bare (110)-oriented molybdenum surface, O atom (bonded to C and Si) of intact adsorbed (3-aminopropyl)triethoxysilane, coverage 0.65 per nm²
functional: r2SCAN ΔSCF on r2SCAN+rVV10 geometries
remark: not checked against measurements
initial-state part of the O 1s shift (relative to O bonded to C and Si in gaseous APTES, after adding the adsorbate-free surface's work function): 1.92 eV

interstitial H atom close to the interface of HfO2/SiO2 with Si0.5Ge0.5(001) pseudomorphically strained to Si, 1.3 Å into the amorphous SiO2 from interface 1, the upper (001) face of Si0.5Ge0.5 against SiO2, bonded to 1 Si at charge +1, bonded to 1 Si at charge -1
functional: HSE
remark: one site in one model; one charge is only metastable; its rebonding leaves an atom further out short of a bond; this method missed its lab check
transition level above valence band of Si0.5Ge0.5 (0/-1): -0.20 eV
transition level below conduction band of Si0.5Ge0.5 (0/-1): 0.93 eV
transition level above valence band of amorphous SiO2 (0/-1): 4.20 eV
transition level below conduction band of amorphous SiO2 (0/-1): 3.28 eV
transition level above valence band of amorphous HfO2 (0/-1): 3.51 eV
transition level below conduction band of amorphous HfO2 (0/-1): 2.04 eV

amorphous multicomponent oxide with In, Ga and Zn cations in a mole ratio of 5:1:3, O atom (bonded to 2 In and 2 Zn; 3.72 Å from the defect) at an O vacancy holding one H (charge -1; as H on metal; the missing O was bonded to 2 In and 2 Zn; nearest metals Zn at 1.7 Å, Zn at 2.0 Å, In at 2.3 Å, In at 2.4 Å and Ga at 3.5 Å)
functional: LAK on r2SCAN geometries
remark: such values missed their lab check; a learned potential made the glass; it may ionize in a larger cell; metals trap two of the electrons, and in HSE06 such forms are almost never as stable as charge +1
quadrupole coupling C_Q of ¹⁷O: 4.08 MHz

β-trisilicon tetranitride, Ag on the Si site (Ag_Si), charge 0, spin 3/2, about Cs symmetry, nucleus: Si with 4 N at 1.67 to 1.75 Å, 3.61 Å from the atom with the most spin, mean of 2 alike
functional: DD-PBE0 on HSE06 geometries
remark: the isotropic part lacks core polarization
isotropic ²⁹Si hyperfine coupling a: 3.76 MHz
axial ²⁹Si hyperfine coupling b (A∥ = a + 2b): 0.22 MHz

gallium(III) phosphide (GaP), pair made of Mg on the Ga site and Cd on the Ga site (Mg_Ga–Cd_Ga), charge -1, spin 1/2, about Cs symmetry, nucleus: P with 4 Ga at 2.36 to 2.37 Å, 7.72 Å from the atom with the most spin
functional: HSE
remark: the isotropic part lacks core polarization
isotropic ³¹P hyperfine coupling a: 16.2 MHz
axial ³¹P hyperfine coupling b (A∥ = a + 2b): 13.0 MHz

gas-phase reaction CuCp(PH3) → CuCp + PH3
functional: a collision-limit estimate on PBE0-D3(BJ)
remark: not checked against measurements
log10 of an upper bound on the high-pressure rate constant in s⁻¹ (200 °C): -2.4
log10 of an upper bound on the high-pressure rate constant in s⁻¹ (300 °C): 1.1
log10 of an upper bound on the high-pressure rate constant in s⁻¹ (400 °C): 3.5

single palladium adatom supported on monolayer HfS2 in the 1T phase
functional: transition-state theory on rev-vdW-DF2 with r2SCAN+rVV10's prefactor
remark: the same calculation in r2SCAN+rVV10 missed its lab check on barriers
rate per path of hopping in the easiest direction (25 °C): 24 s⁻¹
rate per path of hopping in the easiest direction (100 °C): 4100 s⁻¹
rate per path of hopping in the easiest direction (250 °C): 1.4e+06 s⁻¹
rate per path of hopping in the easiest direction (400 °C): 3.6e+07 s⁻¹

Mo(110)/a-SiO2/Mo(110) stack with 1.8 extra O atoms per nm², O atom (bonded to 1 Si at 1.61 Å and 1 Ti at 1.89 Å with an angle of 99°; bonded to the added Ti; 3.3 Å into the amorphous SiO2 from the electrode's outer plane) at Ti on Si's site (2.5 Å into the amorphous SiO2 from the electrode's outer plane) in a stack
functional: LAK ΔSCF on r2SCAN geometries
remark: atoms' shifts narrowly missed their lab check; one small model of the interface; the stack has a lower, rebuilt form; includes a wider rearrangement of the stack; the oxide's binding energies are probably too high
core-level O 1s binding energy (from the Fermi level, calibrated to one measured line): 530.48 eV

clean (0001)-oriented α-Al2O3 surface, C atom (bonded to N and 3 C) of intact adsorbed Ta(NtBu)(NEt2)3, coverage 0.73 per nm²
functional: r2SCAN ΔSCF on r2SCAN+rVV10 geometries
remark: its lab check passed, but had no case like this; partly dissociated, with a bond stretched by over 18%
core-level C 1s binding energy (from the vacuum level of the adsorbate-free surface, calibrated to one measured line): 291.50 eV

F-covered Au(111) at a coverage of 4.6 F atoms/nm², starting from the clean surface, removal of one surface atom as AuF3(g), 0.87 nm² cell
functional: r2SCAN+rVV10
remark: not checked against measurements; an upper bound
removal energy (at the easiest site found, with any ligands taken from the surface): 4.47 eV

a single Mg adatom on Ru(10-10)
functional: transition-state theory on RPBE with PBEsol's prefactor
remark: the same calculation in r2SCAN+rVV10 missed its lab check on barriers; the program warned about an electronic state; the slab's magnetism may be an artefact
rate per path of hopping in the easiest direction (25 °C): 4.5e+10 s⁻¹
rate per path of hopping in the easiest direction (100 °C): 1.1e+11 s⁻¹

aqueous cleavage of the Si-P bond of Si(OH)3-PH2 (a cluster model of phosphorus-doped silicon) by F⁻, 3 further explicit waters, etchant at 1 mol/L, associative path
functional: DLPNO-CCSD(T)/CBS//B3LYP-D4 plus ωB97M-V/SMD solvation
remark: this method missed its lab check
Gibbs energy of the product complex relative to the separated reactants (25 °C): -54.4 kJ/mol

carbon (C) [#227], He on an interstitial site at the Shockley partial with a 30° angle between Burgers vector and dislocation line, Burgers vector 1/6⟨112⟩, line along ⟨110⟩, glide plane (111), core structure: glide set, with its core atoms paired along the line, one defect per 10.1 Å of line
functional: r²SCAN
remark: this method missed its lab check in Si
binding energy to the dislocation (positive if they attract, charge 0): 3.46 eV

MgO [Fm-3m], interstitial Zn, neutral
functional: r2SCAN + T-matrix
remark: not checked against measurements
lowest resonant phonon-scattering frequency (sharp or broad, from the scattering phase shifts): 3.0 THz

cubic SrTiO3 (Pm-3m) containing 6.2×10²⁰ cm⁻³ substitutional Y on Sr sites (3.7% site fraction), periodic array of neutral dopants, at the undoped r2SCAN lattice, no spin-orbit coupling
functional: TASK on r2SCAN geometries
remark: not checked against measurements
calculated band gap of the undoped host: 2.708 eV

gas-phase oxidative addition Cu(hfac) + CH3OH → CuH(CH3O)(hfac), hfac: hexafluoroacetylacetonate
functional: ωB97X-D3(BJ)
remark: a species has a lower, rearranged form
Hirshfeld charge on the Cu in the product: 0.60 e

wurtzite ZnO with La on 8.33% of the cation sites and compensating vacancies on 4.17% of the cation sites, stress-free, one quasi-random Zn42La4O48 cell, uniform polarization reversal through the layered hexagonal structure
functional: r2SCAN+rVV10
remark: not checked against measurements
switching barrier: 120.7 meV per formula unit
energy of the reversed state relative to the start, with the dopants left in place: 17.0 meV per formula unit
spontaneous polarization (half the charge switched along c): 87.5 μC/cm²

single iridium atom on the (111) face of platinum
functional: transition-state theory on RPBE with r2SCAN+rVV10's prefactor
remark: the same calculation in r2SCAN+rVV10 missed its lab check on barriers
rate per path of hopping in the easiest direction (25 °C): 2.4e+06 s⁻¹
rate per path of hopping in the easiest direction (100 °C): 4e+07 s⁻¹
rate per path of hopping in the easiest direction (250 °C): 1e+09 s⁻¹
rate per path of hopping in the easiest direction (400 °C): 6e+09 s⁻¹

amorphous SiO2 with a surface OH density of 4.1 nm⁻², band of the bend of OH bonded to Si (the highest in wavenumber of 3 such; one mode per cell) at the reacting site before the step O-H* + SiMe3(NEt2) → O-SiMe2(NEt2)* + CH4, 1.5 nm² cell
functional: rev-vdW-DF2
remark: not checked against measurements; one small patch, and a learned potential made the glass
infrared intensity (per cell, field normal to the surface): 22 km/mol

dimerized silicon (100)-(2×1) with one Si–H bond per dimer atom, reaction Si-H* + AlH3(NMe3) → Si-AlH2(NMe3)* + H2 (ligand exchange on a hydrogen-ended surface), 1.18 nm² cell
functional: r2SCAN+rVV10
remark: its k-points omit Γ, so the gap may be too wide
calculated gap of the thin slab with its surface states (before the step): 1.69 eV
calculated gap of the thin slab with its surface states (at the transition state): 1.69 eV
calculated gap of the thin slab with its surface states (after the step, with any gaseous product gone): 1.70 eV

reaction AlH(EtCp)* → AlH* + (EtCp)* on Al/Ru-terminated RuAl(110)
functional: r2SCAN+rVV10//rev-vdW-DF2
remark: this method puts whole depositions too far uphill; an adsorbate's ring lies on the surface, and has nearly left its metal; the slab's lower magnetic state isn't used
reaction energy (each species adsorbed separately): -0.19 eV

SiH2N(C(CH3)(NCH3))(CH3) adsorbed on Co/Si-terminated CoSi2(110)
functional: r2SCAN+rVV10//rev-vdW-DF2
remark: the same calculation in rev-vdW-DF2 missed its lab check
formation energy (against CH4(g), NH3(g), SiH4(g) and H2(g)): 2.34 eV

amorphous multicomponent oxide with In, Ga and Zn cations in a mole ratio of 2:1:3, O atom (neighbours Ga at 1.89 Å (which has 4 O), Zn at 1.95 Å (5 O), Zn at 1.96 Å (4 O), In at 2.18 Å (6 O)), defect-free, quenched sample 4, 1 eV broadening, energy scale calibrated to ZnO's measured peak
functional: r2SCAN with a full core hole
remark: such values missed their lab check; a learned potential made the glass
onset of the O K-edge absorption (where the cross-section reaches 0.25 Mb): 532.61 eV
centroid of the O K-edge absorption (over 528 to 548 eV): 538.96 eV
peak energy of the O K-edge absorption (1st of 2 peaks): 534.8 eV
peak energy of the O K-edge absorption (2nd of 2 peaks): 537.3 eV

ferroelectric orthorhombic hafnium dioxide, pair made of Si on the Hf site and Sc on the Hf site (Si_Hf–Sc_Hf), charge 0, spin 1/2, about C1 symmetry, nucleus: Hf with 7 O at 2.01 to 2.65 Å, 2.65 Å from the atom with the most spin, mean of 2 alike
functional: DD-PBE0 on HSE06 geometries
remark: a lower, rearranged state exists; the electron may be partly the host's own; the isotropic part lacks core polarization
isotropic ¹⁷⁷Hf hyperfine coupling a: -5.88 MHz
axial ¹⁷⁷Hf hyperfine coupling b (A∥ = a + 2b): 0.17 MHz

cleavage of the Si-N bond in SiF3-NHSiH3 (a Si3N4 model cluster) by aqueous F⁻, 2 further explicit waters, etchant at 1 mol/L, associative path
functional: ωB97M-V/SMD//B3LYP-D4
remark: this method missed its lab check; the change with temperature is unreliable; ωB97M-V's Si-N barriers are far below those from measured etch rates
Gibbs energy barrier at 80 °C (largest rise from the reactants or any minimum reached first): 54.8 kJ/mol
log10 of the Eyring rate per bond in s⁻¹ (80 °C, 1 mol/L of etchant): 4.8

amorphous gallium zinc oxide with an atomic Ga:Zn ratio of 1:1, O atom (bonded to 2 Ga and 1 Zn at 1.82 to 1.97 Å), defect-free, quenched sample 6
functional: r2SCAN with semicore states
remark: such values missed their lab check; a learned potential made the glass
quadrupole coupling C_Q of ¹⁷O: 4.54 MHz

ZnInGaO4 [R3m], K on In's site, ordered model, charge -2, no free-carrier scattering, 1e20 defects/cm³
functional: r2SCAN + T-matrix and Boltzmann transport
remark: this method missed its lab check on dopants that give free carriers; the defect's scattering is probably a little low; the real, disordered material conducts heat much less well
mean phonon-defect scattering rate (0.5 THz): 0.032 ns⁻¹
mean phonon-defect scattering rate (1 THz): 0.44 ns⁻¹
mean phonon-defect scattering rate (1.5 THz): 2.0 ns⁻¹
mean phonon-defect scattering rate (2 THz): 4.8 ns⁻¹
mean phonon-defect scattering rate (3 THz): 51 ns⁻¹
mean phonon-defect scattering rate (4 THz): 49 ns⁻¹

WOF3(AsH3)⁺ + F + 2e⁻ channel in electron ionization of gaseous WOF4(AsH3)
functional: CCSD(T)//ωB97X-D3(BJ)
remark: not checked against measurements; some of this molecule's thresholds have a large triples correction
thermochemical threshold energy at 0 K: 12.64 eV

In2O3(111) (bixbyite, fluorinated, bridging F at 3.4 nm⁻²), surface In atom (bonded to 5 O, and to O of the adsorbate; 1.5 Å below the adsorbate-free surface's top heavy atom) beside reacted acetylacetone (enol) (split into C5H7O2 (on In) and H (on O)), coverage 0.56 per nm²
functional: HSE06 ΔSCF on r2SCAN+rVV10 geometries
remark: its lab check passed, but had no case like this; its calibration, in a metal, may not carry over; other products may be lower
core-level In 3d5/2 binding energy (from the vacuum level of the adsorbate-free surface, calibrated to one measured line): 450.46 eV

alpha-gallia [#167], Se on the O site (Se_O)
functional: DD-RSH-CAM
remark: a further charge may be stable
highest stable charge: 6 e
lowest stable charge: 0.00 e

SiH2I2* → SiHI2* + H* step on Si-terminated NiSi2(111) at a CO precoverage of 7.8 nm⁻², 1.15 nm² cell
functional: harmonic transition-state theory on RPBE//rev-vdW-DF2
remark: the layer has a lower arrangement that the search missed; the surface itself rearranges; counts from the reactant's rearranged layer; the top may be too high, as its layer is in a higher form than the reactant's; the layer is metastable
log10 of the reaction probability per collision from the gas (300 °C, if the layer doesn't block it): -16.5

CoCp2 adsorbed on bare Cu(100), coverage 0.99 per nm², intact
functional: r2SCAN+rVV10
shortest bond from adsorbate C to surface Cu: 2.51 Å
largest change in Co-C bond length on adsorption: -0.067 Å
largest change in C-C bond length on adsorption: 0.031 Å